compound  symmetry  case  measured  functional  result
chromium monosilicide  Pm3̄m, #221  -  CrSi (P213): formation enthalpy -13.1 kcal/mol (298 K)  OFR2  formation energy 0.00 eV per atom
LaSn2BiO6  R-3  -  -  PBE0@PBE  calculated band gap Eg 2.84 eV
Sc₆O  P3̄1m, #162  ε_biax = -3.6% in the (0001) plane, all other strains zero  -  SevenNet-l3i5 (machine-learned potential)  E_strained − E_unstrained 44.31 meV per atom; average in-plane stress (tensile positive) -8.674 GPa
Cs₂Ag₂ZrSe₄  C222, #21  -  -  PBEsol  formation energy -1.00 eV per atom